HSE run on Al4Sb3As (P-43m), Rh on Al's site, an ordered alloy finished: nearest-neighbour Rh–As distance, charge state 0 = 2.45 Å, off-center displacement of Rh (charge state 0) = 0.27 Å, nearest-neighbour Rh–As distance, charge state -1 = 2.44 Å, off-center displacement of Rh (charge state -1) = 0.32 Å, nearest-neighbour Rh–As distance, charge state -2 = 2.46 Å, off-center displacement of Rh (charge state -2) = 0.22 Å